Simulation summary

* NiSi8Ti5Zr2 (space group Pm, No. 6), neutral silicon vacancy defect (Vac(Si)) (site 3 of 8), 32-atom supercell, referenced to the pure elements: PET-MAD-S 1.6 (machine-learned potential) defect formation energy 1.5 eV
* Co6Pd (space group R-3m): AM05 density of states within about 0.4 eV of the Fermi level 1.132 states/eV per atom, spin polarisation near the Fermi level -67.07 %, largest spin moment on one atom 1.744 μB
* BeHg3Se2Te2 (space group Pmm2, No. 25): r2SCAN lattice constant a 4.267 Å, lattice constant b 4.319 Å, lattice constant c 12.59 Å
* BPt2 (space group Fddd, No. 70), (010) surface, slab thickness = 10.7 Å: PBEsol work function 5.4 eV
* MgScSe2 (space group P-3m1, No. 164), chlorine at the selenium position (Cl(Se)) (next to 3 Mg and 3 Sc), 1 of 18 replaced: HSE06 substitution energy 1.3 eV
* Mo2Nb2Zr, (001) slab, slab thickness of about 9 Å, indexed in the ordered cell, Mo atoms nearest the surface replaced with Cr: PBEsol theoretical band gap 0.0 eV
* W3Te4, (10-11) film, about 14 Å thick, with S for the outermost Te: HSE12s work function 5.1 eV
* Al6Fe (space group Cmcm, No. 63): MACE-MPA-0 (machine-learned potential) volume 15 Å³/atom